Calculated properties

According to DFT (r2SCAN), Zr$_{7}$Ta$_{8}$CuC$_{16}$ (P$\bar{1}$, No. 2) has a volume per atom of 11.9 Å³/atom.

At the r²SCAN+rVV10 level, Co2Ir (Cmcm) (no spin) shows an E$_{f}$ of 0.30 eV atom⁻¹.

According to DFT (r2SCAN), SrAl$_{2}$SiO$_{3}$N$_{2}$ (P2$_{1}$2$_{1}$2$_{1}$, No. 19) has an E$_{f}$ of -2.55 eV atom⁻¹.

According to the study of a defect (r²SCAN+rVV10, against HSE06's band edges), palladium at an interstitial site in Ag$_{2}$MgGeSe$_{4}$ (I$\bar{4}$, No. 82) has an E$_{f}$(defect) at E$_{F}$ = (E$_{V}$ + E$_{C}$)/2 for the most favorable chemical potentials of 1.30 eV and a midgap interstitial formation energy E$_{form}$ relative to the elemental phase of 0.65 eV.